Calculated properties

Formula, Space group, Case, Functional, Result
tetragonal VGeSi, "P4/nmm, No. 129", -, r2SCAN, highest magnetic moment on any atom 0.68 μB; saturation magnetization 0.00 T; absolute spin polarisation at the Fermi level 0.00 %; E(lowest non-FM order) − E(FM) -9 meV per magnetic atom
ScWC, Imma, (121) surface, PBEsol, surface energy σ 2.4 J/m2
monoclinic cesium copper hafnium sulfide (CsCuHfS₃), "P2₁/m, No. 11", -, "the study of doping limits (r²SCAN, against HSE06's band edges)", p-type Fermi-level pinning energy above the valence-band maximum -0.69 eV; n-type doping limit below the CBM 0.21 eV
monoclinic strontium molybdenum oxide (Sr₃MoO₆), "P2₁/c, No. 14", -, r2SCAN, modulus of elasticity in shear 52 GPa; elastic modulus (E) 136 GPa